Calculated properties

amorphous InGaZnO4 (cooled at 270 K/ps), Zn atom (bonded to 4 O; 3.46 Å from the defect) at an O vacancy (charge 0; the missing O was bonded to 1 In and 2 Zn; nearest metals Zn at 1.4 Å, In at 1.7 Å, Zn at 1.8 Å, In at 3.2 Å and Zn at 3.5 Å) by DFT-r2SCAN (remark: such values missed their lab check; a learned potential made the glass; the structure isn't a minimum in HSE06; the sign means little, as η is near 1) -> ⁶⁷Zn C_Q -16.8 MHz, quadrupolar asymmetry 0.95
reaction H<sub>3</sub>PO<sub>3</sub>(g) + e⁻ → HOPHO⁺(g) + OH(g) + 2e⁻, parent molecule: phosphonic acid by CCSD(T)//ωB97X-D3(BJ) (remark: not checked against measurements) -> thermochemical onset at 0 K 13.34 eV
β-Si<sub>3</sub>N<sub>4</sub> (P6<sub>3</sub>/m), B<sub>Si</sub>, charge -1, Cs symmetry, local vibrational mode: the highest of 3, mostly of atoms other than the defect's B, in a phonon gap by PBEsol at r2SCAN's lattice (remark: its lab check passed, but had no case like this) -> harmonic vibrational frequency 820 1/cm
MoFCl<sub>4</sub> → MoFCl<sub>3</sub> + Cl (gas phase) by CCSD(T)//ωB97X-D3(BJ) (remark: not checked against measurements; some of this molecule's thresholds have a large triples correction) -> dissociation energy at 0 K 2.08 eV
CH<sub>3</sub>C(O)O adsorbate on Mo(321) by RPBE//rev-vdW-DF2 (remark: the same calculation in rev-vdW-DF2 missed its lab check) -> formation energy referenced to gas-phase CH<sub>4</sub>, H<sub>2</sub>O and H<sub>2</sub> 0.74 eV
non-crystalline Al<sub>2</sub>O<sub>3</sub> carrying 7.2 OH per nm² of surface, surface O atom (bonded to Al, and to Ta of the adsorbate; level with the adsorbate-free surface's top heavy atom) beside intact adsorbed TaCl5, coverage 0.90 per nm² by r2SCAN+rVV10 (remark: one small patch, and a learned potential made the glass; the surface is metastable, as it has a lower form; a bond of the surface opens) -> d(O–Al) 1.74 Å, bond length between surface O and adsorbate Ta 1.84 Å
noncrystalline SiO<sub>2</sub> surface with 4.1 OH per 100 Å², etch step (*O)SiF3 + SF4(g) → *OSF3 + SiF4(g) (SF4 breaking the last Si-O back bond; once the site has reacted with 2 HF), at the Si that starts bonded to F at 1.56, F at 1.57, F at 1.57 and O at 1.60 Å, whose 1.60 Å bond breaks, 1.45 nm² cell by HSE06-D3(BJ)//r2SCAN+rVV10 (remark: one patch of a glass that a learned potential made; one site of one small amorphous model; the surface is metastable, as it has a lower form) -> theoretical E<sub>gap</sub> (thin slab, incl. surface states, before reaction) 7.52 eV, slab HOMO energy vs. vacuum before the reaction step -9.15 eV, slab conduction band minimum (CBM) including surface states, relative to vacuum, before reaction -1.62 eV, theoretical electronic band gap of the thin slab model at the end of the step, including surface states, with any evolved gas removed 6.58 eV, slab HOMO energy vs. vacuum after reaction, with any gas-phase product removed -8.55 eV, E<sub>LUMO</sub> − E<sub>vac</sub> of the slab (after the step, any gaseous product desorbed) -1.97 eV
4H-SiC (P6<sub>3</sub>mc), Fe<sub>Si</sub>, 4H polytype, charge -2, spin 2, on the hexagonal site of Si, about Cs symmetry, nucleus: Si with 4 C at 1.81 to 1.91 Å, 3.08 Å from the atom with the most spin by DD-PBE0 on HSE06 geometries (remark: sensitive to the k-mesh; the isotropic part lacks core polarization) -> ²⁹Si Fermi contact term -5.59 MHz, A<sub>dip</sub>(²⁹Si) (A∥ = A<sub>iso</sub> + 2A_dip) -0.56 MHz
amorphous indium gallium zinc oxide with an atomic ratio of In:Ga:Zn = 1:3:2, Ga atom (bonded to 5 O at 1.82 to 2.26 Å), defect-free, quenched sample 3 by LAK on r2SCAN geometries (remark: such values missed their lab check; a learned potential made the glass) -> ⁷¹Ga quadrupole coupling constant (C_Q) 29.3 MHz
polar orthorhombic (Pca21) HfO2 with uncompensated vacancies on 1.56% of the O sites, (001) film at 0% biaxial strain, Hf32O63 cell, single domain, axis 1 the long one and 3 along the polarization as counted from fluorite by r2SCAN+rVV10 (remark: not checked against measurements) -> e<sub>33</sub> -1.52 C m⁻², e<sub>31</sub> -1.49 C m⁻², e<sub>32</sub> -1.43 C m⁻², e<sub>15</sub> -0.22 C m⁻², e<sub>24</sub> 0.64 C m⁻²
Rh (Fm-3m), freestanding 1.76 nm (111) film, 8 atomic layers, 300 K, current along [1-21] by RPBE on rescaled r2SCAN geometries (remark: not checked against measurements; the relaxation wasn't fully converged; functionals differ widely on its moments) -> ballistic conductance per unit width 38.8 G₀/nm, ballistic conductance normalised to cross-sectional area 1.69 ×10¹⁵ S/m², bulk-normalized ballistic conductance per area 0.749, conductivity ratio σ/σ<sub>bulk</sub> assuming equal, constant relaxation times 0.630
amorphous indium gallium zinc oxide with an atomic ratio of In:Ga:Zn = 1:2:1, Zn atom (neighbours O at 1.94, 2.05, 2.07, 2.09 and 2.13 Å; nearest metal Ga at 2.83 Å), defect-free, quenched sample 2 by r2SCAN ΔSCF (remark: not checked against measurements; a learned potential made the glass) -> ΔE<sub>B</sub>(Zn 2p) with respect to the pristine-film Zn average -0.13 eV
adsorbate-free Ru(0001), surface Ru atom (bonded to 9 Ru, and to N of the adsorbate; 0.1 Å above the adsorbate-free surface's top heavy atom) beside reacted SiMe3(NHSiMe3) (split into C5H16NSi2 (on Ru) and CH3 (on Ru)), coverage 0.99 per nm² by r2SCAN on r2SCAN+rVV10 geometries (remark: other products may be lower) -> net Bader charge of the ruthenium atom in the ground state 0.07 e, Ru Bader charge (core-hole state, incl. hole charge) -0.21 e
diamond cubic Si (Fd-3m), Ga on Si's site next to a vacancy of Si, charge -1, spin 1, about C3v symmetry, nucleus: Si with 4 Si at 2.36 to 2.37 Å, 3.97 Å from the atom with the most spin, mean of 6 alike by DFT-HSE06 (remark: the isotropic part lacks core polarization) -> eigenvalue of A(²⁹Si) closest to zero -9.73 MHz, intermediate-magnitude principal value of the ²⁹Si hyperfine tensor -10.0 MHz, largest-magnitude principal value of the ²⁹Si hyperfine tensor -16.0 MHz
hydroxylated monoclinic HfO2(-111), with 2.3 terminal OH and 2.3 bridging OH per nm², surface O atom (bonded to 3 Hf, and to W of the adsorbate; 1.1 Å below the adsorbate-free surface's top heavy atom) beside intact adsorbed WF6, coverage 0.76 per nm² by HSE06 ΔSCF on r2SCAN+rVV10 geometries (remark: its lab check passed, but had no case like this) -> O 1s core ionization energy (relative to the vacuum level of the surface with no adsorbate, calibrated using one experimental peak) 536.12 eV, O 1s chemical shift referenced to the substrate's own O 1s line 0.93 eV
gaseous SnH(vinyl), name: hydrido(vinyl)tin by r2SCAN-D4//ωB97X-D3(BJ) (remark: not checked against measurements) -> IP_vert 8.31 eV, ionization energy (adiabatic, cation rearranged) 6.49 eV, electron affinity at the fixed neutral geometry 1.16 eV, EA_ad 1.27 eV, E(neutral) − E(anion) at the anion's equilibrium geometry 1.24 eV
an isolated pair of neutral Ag and Hf atoms, lowest electronic state found, spin-unrestricted by scalar-relativistic PBE0 (remark: unlike r2SCAN's) -> N↑ − N↓ at 2.2 Å separation 1
vacancy-compensated Be-doped Pca2₁ HfO<sub>2</sub>, Be on 3.12% of cation sites and vacancies on 1.56% of O sites, (001) film at +2% biaxial strain, one quasi-random Hf31BeO63 cell by r2SCAN+rVV10 (remark: not checked against measurements) -> a-axis length 5.336 Å, cell parameter b 5.133 Å, cell parameter c 4.977 Å
MoSSe/WSe<sub>2</sub> heterobilayer with AbA CbC stacking (top layer Se-Mo-S from the bottom up), sites lettered from the bottom, anions in capitals, strained to a common lattice by rev-vdW-DF2 (remark: not checked against measurements) -> electrostatic potential of the top vacuum region relative to the bottom one -765.3 mV, rigid-layer shear mode frequency 10.9 1/cm, interlayer breathing mode of rigid layers 26.5 1/cm
free-standing (101) slab of tetragonal (P42/nmc) ZrO<sub>2</sub> with 5 cation layers, indexed on a 3.6 × 3.6 × 5.2 Å cell, with 1 H2O taken up on each face per 45 Å² cell by r2SCAN+rVV10 (remark: not checked against measurements) -> mean effective coordination number CN_eff for cation plane 1 from the top surface and its counterpart from the bottom surface 5.9, mean effective coordination number CN_eff for cation plane 2 from the top surface and its counterpart from the bottom surface 6.7, mean effective coordination number CN_eff for cation plane 3 from the top surface and its counterpart from the bottom surface 6.7
PF<sub>2</sub>* on Al/Ir-terminated IrAl(110) by rev-vdW-DF2 -> total net Bader charge summed over the adsorbate atoms -0.07 e, adsorption-induced work function shift Δφ for a surface area of 1.02 nm² per adsorbate 0.15 eV, harmonic ν<sub>max</sub> of the adsorbate 793 1/cm
wurtzite GaN with 2.08% B on the cation sublattice, stress-free, one quasi-random Ga47BN48 cell, single domain by DFT (LDA) (remark: not checked against measurements) -> C11 371 GPa, C12 139 GPa, C13 101 GPa, C33 414 GPa, C44 98 GPa
Al (501) surface (Fm-3m), unreconstructed, vicinal to (100) by r2SCAN+rVV10 on rescaled PBEsol geometries (remark: not checked against measurements) -> E<sub>vac</sub> − E<sub>F</sub> 4.3 eV; vs experiment: Al (Fm-3m): work function = 4.25 eV (approximate value)
freestanding Hf<sub>0.5</sub>Zr<sub>0.5</sub>O<sub>2</sub> membrane with (100) faces and 6 cation layers, derived from the polar oIII polymorph (Pca2_1), polar axis c, Hf and Zr in alternate planes, 1×2 cell, bare by r2SCAN+rVV10 (remark: not checked against measurements) -> mean M–(μ_2-O) bond distance on the face with negative bound charge 2.02 Å, mean Bader charge on O atoms coordinated to 2 cations on the negatively poled surface -1.27 e, mean M–(μ_3-O) bond distance on the face with negative bound charge 2.08 Å, mean Bader charge on O atoms coordinated to 3 cations on the negatively poled surface -1.31 e, mean M–(μ_4-O) bond distance on the face with negative bound charge 2.23 Å, mean Bader charge on O atoms coordinated to 4 cations on the negatively poled surface -1.35 e